crystal	space group	functional	computed Eg^dir [eV]
CdZn₅MgO₇	Cm	DD-r2SCANH	2.659
BiCuO2	P63/mmc	hybrid DFT (HSE06)	2.688